Computed values

formula	symmetry	system	functional	remark	isotropic ²⁹Si hyperfine coupling a [MHz]	axial ²⁹Si hyperfine coupling b (A∥ = a + 2b) [MHz]
elemental silicon	-	vacancy–germanium defect pair (V_Si–Ge_Si), charge -1, spin 3/2, about C3v symmetry, nucleus: Si with 3 Si at 2.36 to 2.37 Å, with the most spin, mean of 3 alike	r2SCAN on HSE06 geometries	the ground state is unsure; the isotropic part lacks core polarization	-161	-14.6
β-trisilicon tetranitride	P6₃/m	vacancy–silicon defect pair (V_N–Si_N), charge -3, spin 1/2, on the N site with 3 Si at a mean 1.74 Å and the N site with 3 Si at a mean 1.74 Å, about C1 symmetry, nucleus: Si with 3 N at 1.74 to 1.79 Å and 1 Si at 2.20 Å, 4.74 Å from the atom with the most spin	HSE06	the isotropic part lacks core polarization	-110	-4.46
4H-carborundum	P6₃mc	vacancy–chlorine defect pair (V_Si–Cl_C), 4H polytype, charge +2, spin 3/2, on the hexagonal site of Si and the quasi-cubic site of C, about Cs symmetry, nucleus: Si with 4 C at 1.84 to 1.89 Å, 1.84 Å from the atom with the most spin, mean of 4 alike	PBEsol on HSE06 geometries	a state with opposed spins is lower; the ground state is unsure; the isotropic part lacks core polarization	8.23	0.14
alpha-quartz silicon(IV) oxide	P3₂21	hydrogen–vacancy defect pair (Hᵢ–V_Si), charge 0, spin 1/2, about C1 symmetry, nucleus: Si with 4 O at 1.59 to 1.71 Å, 2.46 Å from the atom with the most spin	r2SCAN on HSE06 geometries	the isotropic part lacks core polarization	12.1	0.62
sinoite (disilicon dinitride oxide)	-	nitrogen-on-oxygen antisite, charge +1, spin 1, about Cs symmetry, nucleus: Si with 1 O at 1.62 Å and 3 N at 1.71 to 1.74 Å, 3.57 Å from the atom with the most spin, mean of 2 alike	PBEsol on HSE06 geometries	HSE06, which gave the structure, may spread the hole too far; the isotropic part lacks core polarization	2.19	-0.21